Simulation summary

theta-Al2O3, hydrogen interstitial defect neighboring an oxygen monovacancy (H(i)–V(O)), charge 0, spin 1/2, on the O site with 3 Al at a mean 1.79 Å, about Cs symmetry, nucleus: Al with 3 O at 1.76 to 1.80 Å and 1 H at 1.93 Å, with the most spin, mean of 2 alike by DD-PBE0 on HSE06 geometries (remark: this charge is never the stable one; the isotropic part lacks core polarization) → ²⁷Al Fermi contact coupling A_iso 427 MHz, ²⁷Al anisotropic hyperfine constant b (A∥ = a + 2b) 26.4 MHz
AlN, hydrogen interstitial defect neighboring a substitutional zinc impurity at the aluminum site (H(i)–Zn(Al)), charge -1, spin 1/2, about Cs symmetry, nucleus: Al with 4 N at 1.88 to 1.91 Å and 1 H at 1.96 Å, 1.96 Å from the atom with the most spin, mean of 2 alike by DD-PBE0 on HSE06 geometries (remark: this charge is never the stable one; the isotropic part lacks core polarization) → ²⁷Al Fermi contact coupling A_iso -15.0 MHz, ²⁷Al anisotropic hyperfine constant b (A∥ = a + 2b) 1.54 MHz